Calculated properties

When cesium silver oxide (CsAgO2) (C2/c) is calculated with DFT-r2SCAN, the average distance from the Cs site to its 6 nearest neighbors is 3.114 angstrom.

We ran DFT-r2SCAN on cesium sodium indium iodide (Cs2NaInI4) (P2/m) and found that its average distance from the Cs site to its 6 nearest neighbors is 3.836 angstrom.

We ran DFT-r2SCAN on cesium sodium gallium iodide (Cs2NaGaI4) (P2/m) and found that its average distance from the Cs site to its 6 nearest neighbors is 3.818 angstrom.

We ran DFT-r2SCAN on FrCs2I2Br (Cm) and found that its average distance from the Cs site to its 6 nearest neighbors is 3.816 angstrom.

We ran DFT-r2SCAN on cesium technetium fluoride (CsTcF6) (Fm-3m) (remark: doubtful) and found that its average distance from the Cs site to its 6 nearest neighbors is 3.006 angstrom.

We ran DFT-r2SCAN on cesium thallium indium bromide (CsTl2InBr4) (P2/m) and found that its average distance from the Cs site to its 6 nearest neighbors is 3.520 angstrom.

When cesium silver aluminum fluoride (CsAgAlF6) (C2) is calculated with DFT-r2SCAN, the average distance from the Cs site to its 6 nearest neighbors is 2.987 angstrom.

We ran DFT-r2SCAN on CsHgBiBr3Cl3 (P1) (at the lattice parameters of RbHgBiBr3Cl3) and found that its average distance from the Cs site to its 6 nearest neighbors is 3.555 angstrom.

We ran DFT-r2SCAN on CsSbO2 (C2/c) and found that its average distance from the Cs site to its 6 nearest neighbors is 3.215 angstrom.

When Cs2CN2 (C2/m) is calculated with DFT-HSE06, the average distance from the Cs site to its 6 nearest neighbors is 3.234 angstrom.

We ran DFT-r2SCAN on Cs3La3S3Te2Se (Cm) and found that its average distance from the Cs site to its 6 nearest neighbors is 3.684 angstrom.